First-principles data

DFT-LDA run on ZnSeO3 (space group #62) finished: calculated widest gap near the Fermi level = 3.533 eV, calculated gap between filled and empty levels = 3.533 eV
HSE run on Fr2GeP2 (space group #72) finished: calculated widest gap near the Fermi level = 1.768 eV, calculated gap between filled and empty levels = 1.768 eV
B1WC run on ordered Hf0.5Zr0.5SnSe4 (space group #164) finished: calculated widest gap near the Fermi level = 1.140 eV, calculated gap between filled and empty levels = 1.140 eV
r²SCAN run on CdSiP2 (space group I-42d), Ge substituting for Si, 1 in 8 finished: calculated widest gap near the Fermi level = 1.604 eV, calculated gap between filled and empty levels = 1.604 eV; vs experiment: undoped CdSiP2 (chalcopyrite, I-42d): band gap 2.2 eV (0 K)